At the DFT-r2SCAN level, CdZn2WAs4 in I-42m shows a mean density of states in a window of roughly ±0.2 eV centred on EF of 0.140 states/eV per atom.
According to DFT-PBEsol, Hf2InN in R3m has a compression modulus of 155 GPa.